DFT results

PBE0 predicts that Ge7Si (P3m1) has a calculated minimum direct energy gap of 1.134 eV.